RPBE predicts that diffusion of interstitial N in Co (cobalt) (Fm-3m) (ferromagnetic, highest transition state on the 3D diffusion path, N with 4 Co neighbors) has a lower N vibrational frequency ħω normal to the jump path in a rigid host lattice of 83 meV and an upper local-mode energy ħω_⊥ of nitrogen transverse to the path (frozen host) of 84 meV.

r2SCAN gives diffusion of interstitial N in TaC (tantalum carbide) (Fm-3m) (at the highest-energy saddle point for 3D diffusion, N coordinated by 4 C and 4 Ta) a lower N vibrational frequency ħω normal to the jump path in a rigid host lattice of 89 meV and an upper local-mode energy ħω_⊥ of nitrogen transverse to the path (frozen host) of 89 meV.